We ran DFT-r2SCAN on Ta2CN (I41/amd) and found that its density of states within about 0.2 eV of the Fermi energy is 0.418 states/eV per atom and its ΔE (vs. P3m1 phase) is -389.1 meV atom⁻¹.
We ran PBE0-1/3 on tetragonal Cu$_2$GaAsSe$_4$ (#82) and found that its calculated energy gap is 2.26 eV.
We ran DFT-HSE06 on tetragonal CsSrBi (#129) (pressure: 3 GPa) and found that its compression modulus is 26 GPa.
We ran DFT-r2SCAN on LaScOS2 (P4/nmm) (on the lattice of LaScOSe2) and found that its calculated lowest direct bandgap is 0.875 eV.
When trigonal Ga$_6$N$_4$PAs (#156) is calculated with DFT-PBEsol, the E$_{form}$ is -0.27 eV per atom.
We ran DFT-PBEsol on cubic Ta$_5$Ti$_3$ (#229) and found that its calculated energy gap is 0.00 eV.
We ran DFT-r2SCAN on rhombohedral CoRhCl$_6$ (#148) (pressure: 3 GPa) and found that its density of states within about 0.2 eV of the Fermi energy is 0.631 states/eV per atom, its degree of spin polarisation around E$_F$ is -49.90 % and its maximum local spin moment is 2.613 μ_B.
We ran DFT-r2SCAN on hexagonal AgAlO$_2$ (silver aluminate) (#194) (sheared by +4.5% between the [0001] and [11$\bar{2}$0] axes) and found that its calculated lowest direct bandgap is 3.013 eV.
We ran DFT-r2SCAN on YMn2Co2 (I4/mmm) (-0.5% biaxial strain in the (110) plane) (remark: doubtful) and found that its density of states within about 0.4 eV of the Fermi energy is 0.577 states/eV per atom, its maximum local spin moment is 3.419 μ_B, its strain-induced change in total energy is 0.542 meV atom⁻¹ and its average of the two in-plane principal stresses (tension taken as positive) is -1.113 GPa.
When Cr3Co7 (C2/m) is calculated with DFT-r2SCAN, the β (conventional cell) is 101.1 degrees.
We ran MACE-MPA-0 (machine-learned potential) on rhombohedral Y$_2$SbTe (#166) and found that its average volume per atom is 29.8 Å³ per atom.
When tetragonal CaYFe$_2$O$_5$ (#123) (in the BaYFe$_2$O$_5$ lattice) is calculated with DFT-PBEsol, the calculated energy gap is 0.00 eV.
When rhombohedral KCrF$_6$ (#148) (↑↑↓) is calculated with DFT-PBEsol, the total magnetic moment per atom is 0.04 μB per atom.
When trigonal Ta$_2$Re$_7$ (#164) is calculated with optB88-vdW, the calculated energy gap is 0.00 eV.
When Cs2Ag3I2Br3 (C2/m) is calculated with SevenNet-0 (machine-learned potential), the wavenumber of the lowest-lying optical phonon at the Brillouin zone centre (negative if imaginary) is -33.15 cm⁻¹.
We ran SevenNet-0+D3(BJ) (machine-learned potential) on monoclinic Ga$_4$Al$_3$As$_7$ (#5) (C2 ordered phase, 48% dissimilar pairs) and found that its average volume per atom is 22.8 Å³ per atom.
When orthorhombic Mn$_5$FeC$_2$ (#31) (pressure: 6 GPa) is calculated with DFT (LDA), the density of states within about 0.4 eV of the Fermi energy is 1.129 states/eV per atom.
We ran DFT-HSE06 on monoclinic Ba$_2$SnTe$_3$ (#15) and found that its E$_{form}$ is -1.41 eV per atom.
We ran HISS on orthorhombic Nb$_3$Mo$_{13}$ (#38) and found that its average volume per atom is 15.7 Å³ per atom.
We ran DFT-HSE06 on monoclinic CuGaTeS (#9) ((001) in-plane biaxial strain of +1%) and found that its maximum first-shell bond length around copper is 2.626 Å and its ε$_{zz}$ (z normal to the (001) plane) is -1.101 %.
We ran DFT-r2SCAN on rhombohedral W$_3$Ti$_2$Si$_2$C$_7$ (#160) (ε_[0001] = +2%, uniaxial) and found that its average volume per atom is 12.3 Å³ per atom.
When SiGeO4 (I-4) is calculated with CAM-B3LYP, the strong-absorption onset (α = 10 μm⁻¹) is 10.86 eV, the 589 nm reflectivity is 3.086 %, the index of refraction at 589 nm is 1.426, the absorption index k at 589 nm is 0.000, the index of refraction at 193 nm is 1.484 and the absorption index k at 193 nm is 0.000.
When trigonal NbW$_3$Se$_7$Te (#156) (ε_[1$\bar{1}$00] = +3%, uniaxial) is calculated with HSE06+D3(BJ), the density of states within about 0.4 eV of the Fermi energy is 0.195 states/eV per atom, the strain-induced change in total energy is 7.410 meV atom⁻¹ and the uniaxial stress σ (positive in tension) is 4.763 GPa.
We ran GFN1-xTB (tight binding) on hexagonal TaW$_3$Se$_8$ (#187) and found that its average volume per atom is 18.7 Å³ per atom.